DFT results

trigonal BaMn(PO4)2 in P-3, no. 147 by r2SCAN+U → atomic volume 12.7 Å^3/atom